Calculated properties

| crystal | symmetry | theory | remark | energy of mixing from InAlN2 and InGaN2 in the P3m1 structure [meV/atom] |
|---|---|---|---|---|
| Al₂GaIn₃N₆ | P31m, no. 157 | PW91 | doubtful: it includes the strain energy of another functional's geometry | -1.508 |